Simulation summary

| Formula | Space group | Case | Theory | Remark | Result |
|---|---|---|---|---|---|
| extra Ni atom on the surface of free-standing puckered monolayer GeSe | - | - | r²SCAN+rVV10 | depends on the cell's size; an unsure charge correction; such values missed their lab check | transition level above valence band (+2/+1) -0.51 eV; transition level below conduction band (+2/+1) 2.12 eV; transition level relative to the vacuum level (+2/+1) -5.50 eV |
| Cu(C2H4) adsorbed on the Al/Cu-terminated (001) surface of η2-CuAl, indexed with b < c < a | - | - | rev-vdW-DF2 | - | shortest bond from adsorbate Cu to surface Al 2.39 Å; shortest bond from adsorbate Cu to surface Cu 2.48 Å; shortest bond from adsorbate C to surface Al 2.18 Å; longest Cu-C bond length within the adsorbate 2.19 Å; C-H bond length within the adsorbate 1.10 Å; C-C bond length within the adsorbate 1.53 Å |
| α-quartz SiO2 | P3_221, no. 154 | Li-C pair (Li_{i}–C_{Si}), charge state 0, total spin 1/2, approximate point group C1 | PBEsol on HSE06 geometries | - | net spin on all the C atoms 0.63 electrons; net spin on all the Li atoms 0.01 electrons; net spin on all the O atoms 0.33 electrons; net spin on all the Si atoms 0.03 electrons |
| ZrHCp2Cl adsorbed on Al-terminated D023-ZrAl3(110) | - | - | RPBE//rev-vdW-DF2 | the same calculation in rev-vdW-DF2 missed its lab check; some starts fell apart, so it may be short-lived | formation energy (against Zr(s), CH4(g), HCl(g) and H2(g)) 9.09 eV |
| β-Ga2O3 | - | Te substituting for O, charge +1, spin 1/2, on the O site with 3 Ga at a mean 1.91 Å, about Cs symmetry, nucleus: O with 4 Ga at 1.87 to 2.14 Å, 3.09 Å from the atom with the most spin | DFT-HSE06 | this charge is never the stable one | principal ¹⁷O hyperfine value (smallest in size) -10.5 MHz; principal ¹⁷O hyperfine value (middle in size) -10.9 MHz; principal ¹⁷O hyperfine value (largest in size) -21.6 MHz; core-polarization part of the isotropic ¹⁷O hyperfine coupling 2.65 MHz |
| 2H-stacked WSe2 (P63/mmc) in which phosphorus substitutes for 2.08% of the selenium atoms (impurity density 6.7×10²⁰ cm⁻³) | - | layered bulk crystal, periodically repeated neutral dopants, lattice parameters fixed at the undoped r2SCAN+rVV10 values | r²SCAN on r²SCAN+rVV10 geometries | the same calculation in HSE06 missed its lab check | change from spin-orbit coupling in the optical effective mass (undoped host with as many holes in rigid bands) -11 % |
| monoclinic ZrO2(-111) bearing 4.5 bridging OH per nm² (hydroxylated) | - | reaction O-H* + AlEt3 → O-AlEt2* + C2H6 (first ligand exchange), calculated in a cell of 1.33 square nanometers | r²SCAN+rVV10 | includes a rearrangement of the surface | zero-point correction to the adsorption energy before reaction 0.03 eV |
| beryllium and zirconium co-doped zinc blende AlN, 12.5 at.% Be and 12.5 at.% Zr on the cation sublattice | - | fully relaxed Al36Be6Zr6N48 supercell, one special quasi-random structure | DFT-PBEsol | not checked against measurements | lattice constant a 4.407 Å |
| amorphous In-Zn oxide (In:Zn = 1:1) | - | O atom (of a hydroxyl; neighbours In at 2.13 Å (which has 6 O), In at 2.24 Å (6 O); H at 0.975 Å; 0.98 Å from the defect) at interstitial H (charge +1; as a hydroxyl; nearest metals In at 2.6 Å, In at 2.6 Å, In at 2.8 Å, Zn at 2.9 Å and Zn at 3.1 Å) | LAK on r²SCAN geometries | such values missed their lab check; a learned potential made the glass | quadrupole coupling C_Q of ¹⁷O -6.10 MHz; field-gradient asymmetry η 0.55 |
| periclase (MgO) | - | Sc substituting for Mg, spin-polarized, total moment 0 μB at charge state +1 and 1 μB at charge state 0 | DD-r²SCAN | such values missed their lab check | vertical photoionization energy (electron release from charge 0) 2.67 eV; vertical emission energy if radiative (hole capture at charge 0) 5.95 eV |
| anatase TiO2 | - | N-Al pair (N_{O}–Al_{Ti}), charge +1, spin 1/2, about Cs symmetry, nucleus: Ti with 5 O at 1.87 to 2.02 Å and 1 N at 1.95 Å, 1.95 Å from the atom with the most spin | DFT-HSE06 | - | net p spin on the atom (in its PAW sphere) -0.002 electrons; net d spin on the atom (in its PAW sphere) 0.002 electrons |
| fluorinated rutile-phase GeO2(110) carrying 5.6 on-top F and 5.6 bridging F per nm² | - | etch step *GeF + HCl(g) → *GeF-Cl + H (on 1 O) (HCl splitting its H-Cl bond), computational cell spanning 1.07 nm² in the surface plane | RPBE//r²SCAN+rVV10 | not checked against measurements; other bonds change too; sensitive to the slab's thickness | activation barrier (from the adsorbed state) 2.43 eV; transition-state energy (relative to the separated reactants) 2.46 eV; reverse barrier 0.93 eV |
| trigonal Nb2N | P-31m, no. 162 | vacancy-mediated Bi diffusion, substitutional on the Nb site, paired with V_Nb | optB86b-vdW on r²SCAN geometries | the same calculation in r2SCAN missed its lab check | activation energy of diffusion at a fixed vacancy concentration 2.49 eV |
| untwisted (0°) bilayer MgBr2 in the AbC BcA registry | - | bottom-up stacking notation, uppercase anions | rev-vdW-DF2 | not checked against measurements; sensitive to the choice of valence shells | energy relative to AbC AbC stacking 2.45 meV per unit cell; interlayer spacing between the facing atomic planes 3.275 Å |
| reaction Ru(acac)3* → Ru(acac)2* + acac* on Ru(0001) predosed with 3.1 C2H5 per nm² | - | 1.59 nm² cell, acac: acetylacetonate | harmonic transition-state theory on RPBE//rev-vdW-DF2 | a lower path may have been missed; any barrier to entering the layer is left out; only an estimate, as no saddle converged; may be too fast, as any rise to the separated fragments isn't counted | log10 of the reaction probability per collision from the gas (300 °C, if the layer doesn't block it) -39.3 |
| regular Sn-O bond near the interface of amorphous SiO2 on rutile SnO2(101) | - | 0.8 Å into the rutile SnO2 from interface 1, total charge 0, reaction: Sn-O + H2 → Sn-H + H-O | r²SCAN + harmonic transition-state theory | one path at one site in one model; the bonds that change differ from those named; only H's modes are counted; no tunnelling; not checked against measurements | kinetic isotope effect on the forward rate, hydrogen over deuterium (at 125 °C) 3.2; kinetic isotope effect on the forward rate, hydrogen over deuterium (at 400 °C) 2.4; kinetic isotope effect on the reverse rate, hydrogen over deuterium (at 125 °C) 2.9; kinetic isotope effect on the reverse rate, hydrogen over deuterium (at 400 °C) 2.0 |